Task: estimate the r2SCAN+rVV10 result for monoclinic Ag1 Sb1 Sn1 Te3 (space group P2₁/m).
Answer: Ag 4d PDOS per atom integrated over occupied states 9.9, centroid of the occupied Ag 4d PDOS (E_VBM = 0) -4.46 eV, Sn 5s PDOS per atom integrated over occupied states 1.9, centroid of the occupied Sn 5s PDOS (E_VBM = 0) -6.27 eV, Sn 5p PDOS per atom integrated over occupied states 1.9 and Sb 5s PDOS per atom integrated over occupied states 1.9

Task: estimate the r²SCAN result for orthorhombic Ag3 Ca1 Y1 (space group Cmcm).
Answer: electronic density of states at the Fermi level N(EF) 0.65 per eV per atom

Q: What does r²SCAN give for cubic Cu3 Sb4 Y3 (space group I4̄3d)?
A: The electric field gradient Vzz at Sb is -16.6 ×10²¹ V/m², the asymmetry parameter of the electric field gradient at Sb is 0.00, the magnitude of e²qQ/h at the Sb site is 218 MHz and the highest zero-field quadrupole resonance frequency of the Sb nuclei is 65.5 MHz.

Q: What does r²SCAN give for C40 chromium disilicide?
A: The average electron effective mass is 1.00 mₑ.
In the lab, CrSi2 (P6222) shows an electron mass of 20.2 m_e (C40, density-of-states).